{"formula": "zinc blende GaAs", "case": "-3% biaxial strain in the (001) plane", "xc": "DFT-PBE", "frequency of the lowest Γ-point optical mode (negative values denote imaginary frequencies) [cm-1]": 267.0}
{"formula": "ZnIn2SiO6", "sg": "R-3", "xc": "SevenNet-l3i5 (machine-learned potential)", "frequency of the lowest Γ-point optical mode (negative values denote imaginary frequencies) [cm-1]": 110.7}
{"formula": "scheelite-type HfGeO4", "case": "+2.25% uniaxial strain along [110], other dimensions held", "xc": "SevenNet-0 (machine-learned potential)", "frequency of the lowest Γ-point optical mode (negative values denote imaginary frequencies) [cm-1]": 118.7}
{"formula": "SnMgNa2", "sg": "P63/mmc", "case": "-1.5% biaxial strain in the (0001) plane", "xc": "PET-OMat-S (machine-learned potential)", "frequency of the lowest Γ-point optical mode (negative values denote imaginary frequencies) [cm-1]": 48.12}
{"formula": "HgSrPBr", "sg": "Pmm2", "case": "+2% uniaxial strain along [001]", "xc": "DFT-PBE", "frequency of the lowest Γ-point optical mode (negative values denote imaginary frequencies) [cm-1]": 33.18}
{"formula": "hcp Mg", "sg": "P63/mmc", "case": "-1% biaxial strain in the (0001) plane", "xc": "EAM (force field)", "frequency of the lowest Γ-point optical mode (negative values denote imaginary frequencies) [cm-1]": 118.3}
{"formula": "GeSe2", "sg": "P-3m1", "xc": "DFT (LDA)", "frequency of the lowest Γ-point optical mode (negative values denote imaginary frequencies) [cm-1]": 127.7}
{"formula": "TiCuPbO4", "sg": "I4mm", "xc": "SevenNet-0 (machine-learned potential)", "frequency of the lowest Γ-point optical mode (negative values denote imaginary frequencies) [cm-1]": -177.9}
{"formula": "GeZrN2", "sg": "P-6m2", "xc": "PET-OMat-S (machine-learned potential)", "frequency of the lowest Γ-point optical mode (negative values denote imaginary frequencies) [cm-1]": -217.9}
{"formula": "Ti2HfN3", "sg": "Immm", "xc": "SevenNet-0 (machine-learned potential)", "frequency of the lowest Γ-point optical mode (negative values denote imaginary frequencies) [cm-1]": 127.8}
{"formula": "ordered Ge0.375Si0.625", "sg": "Pmm2", "case": "+3% biaxial strain in the (001) plane", "xc": "Tersoff (force field)", "frequency of the lowest Γ-point optical mode (negative values denote imaginary frequencies) [cm-1]": 122.3}
{"formula": "ordered Mg0.5Zn0.5S", "sg": "P-4m2", "xc": "DFT (LDA)", "frequency of the lowest Γ-point optical mode (negative values denote imaginary frequencies) [cm-1]": 101.8, "mean clamped-ion dielectric constant": 5.122, "zero-frequency electronic refractive index (directional average)": 2.263, "linear birefringence (e-ray index minus o-ray index)": -0.033}
{"formula": "NbZr2SiO8", "sg": "P-4m2", "xc": "MACE-MPA-0 (machine-learned potential)", "frequency of the lowest Γ-point optical mode (negative values denote imaginary frequencies) [cm-1]": -178.8}
{"formula": "CrCl3", "case": "two-dimensional (2D) nanosheet, on the lattice of CrBr3", "xc": "DFT-r2SCAN", "frequency of the lowest Γ-point optical mode (negative values denote imaginary frequencies) [cm-1]": 98.97}
{"formula": "Hf3Se2S4", "sg": "P-1", "xc": "PET-OMAD-S+D3(BJ) (machine-learned potential)", "frequency of the lowest Γ-point optical mode (negative values denote imaginary frequencies) [cm-1]": 63.34}
{"formula": "Al3Cu5", "sg": "P-6m2", "xc": "EAM (force field)", "frequency of the lowest Γ-point optical mode (negative values denote imaginary frequencies) [cm-1]": -81.15}
{"formula": "ε-TiH2", "sg": "I4/mmm", "xc": "DFT-PBE", "frequency of the lowest Γ-point optical mode (negative values denote imaginary frequencies) [cm-1]": 1090}
{"formula": "Cu2InGaO4", "sg": "P-3m1", "case": "+2.4% biaxial strain in the (10-10) plane, other dimensions held", "xc": "PET-OMat-S (machine-learned potential)", "frequency of the lowest Γ-point optical mode (negative values denote imaginary frequencies) [cm-1]": 47.75}
{"formula": "CdK4As2", "sg": "R-3m", "xc": "DFT-r2SCAN", "frequency of the lowest Γ-point optical mode (negative values denote imaginary frequencies) [cm-1]": 36.55}
{"formula": "CsLiMn3O6", "sg": "C2", "xc": "SevenNet-0+D3(BJ) (machine-learned potential)", "frequency of the lowest Γ-point optical mode (negative values denote imaginary frequencies) [cm-1]": -123.5}
{"formula": "ordered Sc0.5In0.25Al0.25N", "sg": "Cm", "case": "at 2.5 GPa", "xc": "DFT-PBE", "frequency of the lowest Γ-point optical mode (negative values denote imaginary frequencies) [cm-1]": 147.4, "mean clamped-ion dielectric constant": 8.671}
{"formula": "rutile TiO2", "xc": "DFT-PBEsol", "remark": "doubtful", "frequency of the lowest Γ-point optical mode (negative values denote imaginary frequencies) [cm-1]": 83.65}
{"formula": "alpha-MgCl2", "sg": "R-3m", "case": "+1% biaxial strain in the (0001) plane", "xc": "PBE+D3(BJ)", "frequency of the lowest Γ-point optical mode (negative values denote imaginary frequencies) [cm-1]": 155.6, "mean clamped-ion dielectric constant": 2.857}
{"formula": "ordered Pt2Ge0.5Si0.5", "sg": "C2/m", "xc": "MACE-MPA-0 (machine-learned potential)", "frequency of the lowest Γ-point optical mode (negative values denote imaginary frequencies) [cm-1]": -28.42}
{"formula": "ordered Ge0.625Si0.375", "sg": "P3m1", "case": "+1.5% biaxial strain in the (0001) plane, other dimensions held", "xc": "PET-MAD-S 1.6 (machine-learned potential)", "frequency of the lowest Γ-point optical mode (negative values denote imaginary frequencies) [cm-1]": 58.49}
{"formula": "ordered Si0.5Ge0.25Sn0.25", "sg": "P3m1", "xc": "MACE-MPA-0 (machine-learned potential)", "frequency of the lowest Γ-point optical mode (negative values denote imaginary frequencies) [cm-1]": 76.39}
{"formula": "HfSiSe", "sg": "P4/nmm", "case": "+2% biaxial strain in the (001) plane, other dimensions held", "xc": "DFT-r2SCAN", "frequency of the lowest Γ-point optical mode (negative values denote imaginary frequencies) [cm-1]": 84.06}
{"formula": "GdYN2", "sg": "P-6m2", "case": "at 15 GPa", "xc": "PET-OMat-S (machine-learned potential)", "frequency of the lowest Γ-point optical mode (negative values denote imaginary frequencies) [cm-1]": 151.6}
{"formula": "ZnGeN2", "sg": "R3m", "xc": "DFT-PBE", "frequency of the lowest Γ-point optical mode (negative values denote imaginary frequencies) [cm-1]": 125.2}
{"formula": "GeSnO3", "sg": "Amm2", "case": "at 5 GPa", "xc": "PET-OMat-S (machine-learned potential)", "frequency of the lowest Γ-point optical mode (negative values denote imaginary frequencies) [cm-1]": -215.8}
{"formula": "HfS2", "case": "sheet, +0.75% uniaxial strain in its plane, at right angles to a shortest lattice vector", "xc": "DFT-PBE", "frequency of the lowest Γ-point optical mode (negative values denote imaginary frequencies) [cm-1]": 139.6}
{"formula": "GaSe", "case": "two-dimensional (2D) nanosheet", "xc": "PET-OMat-S+D3(BJ) (machine-learned potential)", "frequency of the lowest Γ-point optical mode (negative values denote imaginary frequencies) [cm-1]": 50.58}